Formula, Symmetry, Functional, Remark, Result
Li2Y3O5, C2/m, PBEsol, -, atomic volume 12.4 A^3/atom
PdTaCu3Te4, Cm, r²SCAN, -, atomic volume 24.2 A^3/atom
Hg4Ag5P8Cl5, C2/m, "r²SCAN+rVV10 with independent particles and HSE06's gap, where absorption reaches 1 per μm", "by direct transitions alone, 0.57 eV above the indirect gap", photon energy at which the absorption coefficient reaches 1 μm⁻¹ 2.53 eV
delafossite ScAgO2, -, the Bethe-Salpeter equation (on r²SCAN's bands), -, BSE-calculated electron–hole binding energy of the lowest-lying spin-singlet exciton 0.332 eV; first bright exciton energy above S_1 0.000 meV; total oscillator strength per unit volume of the lowest-energy bright exciton 9.86 per nm³; polarization-maximized oscillator strength of the lowest bright excitonic transition 14.8 per nm³; singlet–triplet exchange splitting of the lowest exciton 77.7 meV